crystal  case  method  remark  solution energy (taking up bixbyite Y2O3 and giving off monoclinic HfO2) [eV per Y]  magnitude of the change on doping in the vacuum-level step [eV]
unsupported 6-cation-layer HfO2 (-111) slab cleaved from the monoclinic P21/c phase  (2×1) slab cell, clean, 2 Y-for-Hf substitution and 1 V_O per 87 Å² surface unit cell, dopants at the slab centre  r2SCAN on r2SCAN+rVV10 geometries  not checked against measurements  0.838  0.21